Simulation summary

Task: estimate the DFT-PBEsol result for Co2MoTa4W (space group P4/mmm, tetragonal) (1/1 SL).
Answer: total magnetic moment per atom 0.25 μB/atom

Task: estimate the PW91 result for GeS2SiZr2 (space group P-4m2, tetragonal).
Answer: theoretical bandgap energy 0.00 eV

Q: What does SevenNet-0 (machine-learned potential) give for LaYLuAlO6 (space group R3) (1 + 1 superlattice)?
A: The K0 is 145 GPa.

Task: estimate the PET-MAD-S 1.6 (machine-learned potential) result for BrCl2CsSn (space group P4/mmm, tetragonal).
Answer: mean atomic volume 36.2 Å3/atom

Task: estimate the PBE+D3 result for Zn2SSe (space group P3m1).
Answer: CBM effective mass 0.14 m_e

Task: estimate the DFT-PBEsol result for SeTeZn2 (space group Pmn2_1, orthorhombic).
Answer: theoretical bandgap energy 0.83 eV
When ZnSe0.5Te0.5 (alloy, F-43m) is measured, the band gap is 2.3 eV.

Q: What does PET-OMAD-S (machine-learned potential) give for CSi3Sn2 (space group I-4m2, tetragonal)?
A: The formation energy per atom is 0.50 eV atom⁻¹.

Q: What does DFT-PBE give for Ge2HfSi2Ti2Zr (space group Pm, monoclinic) (2/2 SL)?
A: The electronic DOS in a window of about ±0.4 eV centered on the Fermi energy is 0.385 states/eV per atom.

Q: What does GLLB-SC give for S2SeTeZn4 (space group Cm, monoclinic) (1/1 SL)?
A: The reciprocal of the direction-averaged inverse hole effective mass is 0.357 m_e.

Q: What does DFT-r2SCAN give for antifluorite Na2O?
A: The formation energy per atom is -1.41 eV atom⁻¹.
When it is measured, the formation enthalpy is -415.9 kJ/mol (298 K).

Task: estimate the DFT-PBEsol result for AlCaIn (space group Imma, orthorhombic) (1/1 SL).
Answer: electronic DOS in a window of about ±0.4 eV centered on the Fermi energy 0.485 states/eV per atom

Q: What does DFT-PBE give for CrNi3 (space group Pmmn, orthorhombic) (remark: not the ground state)?
A: The ρ is 8.641 g/cm³, the mean nearest-neighbor separation is 2.471 angstrom, the lattice constant a is 4.085 angstrom, the cell length b is 4.952 angstrom, the c-axis length is 4.333 angstrom and the average distance between Cr and its 12 nearest neighbours is 2.492 angstrom.